Calculations on the gas-phase reaction SiHMe3 → SiMe2 + CH4 with transition-state theory on r2SCAN-D4//PBE0-D3(BJ) (remark: not checked against measurements) yield a log10 of the high-pressure rate constant in s⁻¹ (200 °C) of -19.4, a log10 of the high-pressure rate constant in s⁻¹ (300 °C) of -13.6 and a log10 of the high-pressure rate constant in s⁻¹ (400 °C) of -9.5.
With r2SCAN+rVV10, we obtain for a slab model of the orthorhombic Pca21 ZrO$_{2}$ (111) surface (free-standing, 5 cation layers) (polar axis along c, N substituted for O on the positive face and F for O on the negative face, 1 of each per 46 Å² cell) (remark: not checked against measurements) a mean bond length in cation layer 1 (counted from the polarization's positive face) of 2.122 Å, a mean bond length in cation layer 2 (counted from the polarization's positive face) of 2.158 Å, a mean bond length in cation layer 3 (counted from the polarization's positive face) of 2.146 Å, a mean bond length in cation layer 4 (counted from the polarization's positive face) of 2.146 Å and a mean bond length in cation layer 5 (counted from the polarization's positive face) of 2.120 Å.